Calculated properties

LAK gives PbSnSi2CGe3 (Pm, monoclinic) (remark: doubtful: it includes the strain energy of another functional's geometry) an alloy formation enthalpy from the Amm2 parent compounds SnSi3CGe3 and SnPb3CGe3 of 39.24 meV atom⁻¹.